DFT results

Compound, Space group, Method, Calculated band gap [eV]
RuLa6Ge2, P-62m, r²SCAN, 0.0